We ran LAK on FeNi2 (space group Cmmm) (remark: doubtful: it includes the strain energy of another functional's geometry) and found that its relative energy E_rel (reference: I4/mmm ordering) is -48.17 meV atom⁻¹. When Co2NiSi6 (space group Cmmm) is calculated with PET-OMAD-S (machine-learned potential), the relative energy E_rel (reference: I4/mmm ordering) is -3.481 meV atom⁻¹. We ran r2SCAN+rVV10 on Hf2N3Nb (space group Cmmm) (remark: doubtful: it includes the strain energy of another functional's geometry) and found that its relative energy E_rel (reference: I4/mmm ordering) is 8.436 meV atom⁻¹. When Br4Cd2F2Zn (space group Pmmm) is calculated with r2SCAN, the relative energy E_rel (reference: I4/mmm ordering) is -10.96 meV atom⁻¹.